DFT (PBEsol) predicts that the (11-20) face of In₂PAs (space group R3m) (8.6 Å thick film) has an ionization potential of 5.1 eV. DFT (PBEsol) gives the (010) face of ZrTiO₄ (zirconium titanate) (space group P2₁2₁2) (7.7 Å thick film) an ionization potential of 6.3 eV. DFT (PBE) predicts that the (010) face of LaYO₃ (lanthanum yttrium oxide) (space group C2/m) (3.8 Å thick film) has an ionization potential of 4.2 eV. DFT (PBEsol) predicts that an ultrathin sheet of Pt₂TiZrSe₄Te₄ (remark: doubtful) has an ionization potential of 4.7 eV.